Task: estimate the HSE06+D3 result for Cs₂W₃O₁₂Te (P6₃).
Answer: electronic permittivity 3.91

Q: What does B3LYP give for rock-salt KBr (Fm3̄m)?
A: The electronic permittivity is 2.36.
Experiment gives it an electronic permittivity of 2.35 (290 K).